Calculated properties

At the DFT-PBE level, a neutral Br vacancy in NaBr [R-3m] (under +1.5% of biaxial strain in the (111) plane, 32-atom cell) shows an average outward displacement of the defect's nearest neighbors of 0.057 angstrom and a largest host-atom relaxation distance of 0.057 angstrom.
According to rVV10, a neutral Te vacancy (next to 3 W) in WMoTe₄ [P-6m2] (24-atom cell) has an average outward displacement of the defect's nearest neighbors of -0.227 angstrom and a largest host-atom relaxation distance of 0.279 angstrom.
According to DFT-PBEsol, neutral Al on the As site (site 2 of 2) in Al₅P₂As₃ [Imm2] (30-atom cell) has an average outward displacement of the defect's nearest neighbors of 0.095 angstrom and a largest host-atom relaxation distance of 0.161 angstrom.
At the DFT (r2SCAN) level, a neutral Sc vacancy in half-Heusler ScPdSb [F-43m] (24-atom cell) shows an average outward displacement of the defect's nearest neighbors of 0.049 angstrom and a largest host-atom relaxation distance of 0.049 angstrom.
At the PBE+D3(BJ) level, a neutral Mo vacancy (next to 6 Se) in Mo₂Se₃Te [P-3m1] (36-atom cell) shows an average outward displacement of the defect's nearest neighbors of -0.007 angstrom and a largest host-atom relaxation distance of 0.047 angstrom.
At the DFT (r2SCAN) level, a neutral Al vacancy (site 3 of 3) in InAl₂P₃ [Pmm2] (24-atom cell) shows an average outward displacement of the defect's nearest neighbors of -0.307 angstrom and a largest host-atom relaxation distance of 0.619 angstrom.
At the DFT-PBEsol level, a neutral Sn-on-Ge antisite in Sn2GeSi [P-4m2] (under +0.5% of biaxial strain in the (001) plane, 32-atom cell) shows an average outward displacement of the defect's nearest neighbors of 0.127 angstrom and a largest host-atom relaxation distance of 0.127 angstrom.
According to DFT (r2SCAN), a neutral Si vacancy (next to 4 Si) in Si3C [P-4m2] (32-atom cell) has an average outward displacement of the defect's nearest neighbors of -0.231 angstrom and a largest host-atom relaxation distance of 0.424 angstrom.
According to DFT-PBEsol, a neutral Hf vacancy (site 1 of 2) in Hf₄ZrC₅ [R-3m] (30-atom cell) has an average outward displacement of the defect's nearest neighbors of 0.110 angstrom and a largest host-atom relaxation distance of 0.112 angstrom.
According to DFT-PBE, a neutral Se vacancy in Cd₂Hg₂S₃Se [R3m] (32-atom cell) has an average outward displacement of the defect's nearest neighbors of -0.253 angstrom and a largest host-atom relaxation distance of 1.797 angstrom.
According to DFT-PBE, a neutral Hf vacancy in cesium hafnium iodide (Cs₂HfI₆) [Fm-3m] (36-atom cell) has an average outward displacement of the defect's nearest neighbors of -0.034 angstrom and a largest host-atom relaxation distance of 1.933 angstrom.
At the DFT-PBE level, a neutral Al vacancy in Ga₃AlO₆ [Cm] (40-atom cell) shows an average outward displacement of the defect's nearest neighbors of 0.254 angstrom and a largest host-atom relaxation distance of 0.460 angstrom.
According to DFT-PBE, neutral As on the Ga site (site 2 of 2) in In₂Ga₂AlAs₅ [R3m] (40-atom cell) has an average outward displacement of the defect's nearest neighbors of 0.087 angstrom and a largest host-atom relaxation distance of 0.116 angstrom.
According to DFT-PBEsol, neutral Zn on the S site in CdZnS₂ [P-4m2] (32-atom cell) has an average outward displacement of the defect's nearest neighbors of 0.036 angstrom and a largest host-atom relaxation distance of 0.611 angstrom.
At the DFT-PBE level, a neutral Nb-on-Mo antisite in MoNbN2 [P-6m2] (36-atom cell) shows an average outward displacement of the defect's nearest neighbors of 0.011 angstrom and a largest host-atom relaxation distance of 0.011 angstrom.
According to DFT (r2SCAN), a neutral Mg-on-Sb antisite in Mg6GaSb [Pmm2] (32-atom cell) has an average outward displacement of the defect's nearest neighbors of -0.024 angstrom and a largest host-atom relaxation distance of 0.060 angstrom.